At the PBE+D3(BJ) level, ordered HfS0.5SeTe0.5 in P3m1 ([11-20]–[0001] shear strain: +1.12%) shows an E_strain of 0.134 meV per atom and a shearing stress (τ) of 0.157 GPa.